Simulation summary

| formula | case | functional | remark | result |
|---|---|---|---|---|
| interstitial O near the a-HfO₂/a-InGa₃Zn₂O₈ interface | site 2.5 Å deep on the a-HfO₂ side of interface 1, coordination 2 Hf + 1 O for q = +2, 3 Hf + 1 Zn for q = -2 | HSE06 | one site in one model; a metastable level; the defect moves or rebonds away from this site; this method missed its lab check | (+1/0) charge transition level above the VBM of amorphous InGa₃Zn₂O₈ 1.10 eV; conduction band minimum of amorphous InGa₃Zn₂O₈ minus the (+1/0) charge transition level 1.76 eV; (+1/0) charge transition level above the VBM of amorphous HfO₂ 0.56 eV; conduction band minimum of amorphous HfO₂ minus the (+1/0) charge transition level 5.00 eV; (0/-1) charge transition level above the VBM of amorphous InGa₃Zn₂O₈ 2.83 eV; conduction band minimum of amorphous InGa₃Zn₂O₈ minus the (0/-1) charge transition level 0.03 eV |
| oxygen vacancy with incorporated nitrogen near the interface between amorphous Al₂O₃ and the amorphous InGa₃Zn₂O₈ beneath it | at a depth of 5.2 Å in amorphous Al₂O₃ from interface 1 | r2SCAN | one site in one model; a metastable level in HSE06; includes a wider rearrangement of the stack; the same calculation in HSE06 missed its lab check | (+4/+3) charge transition level above the VBM of amorphous InGa₃Zn₂O₈ 0.35 eV; (+3/+2) charge transition level above the VBM of amorphous InGa₃Zn₂O₈ 0.68 eV; (+2/+1) charge transition level above the VBM of amorphous InGa₃Zn₂O₈ 0.74 eV |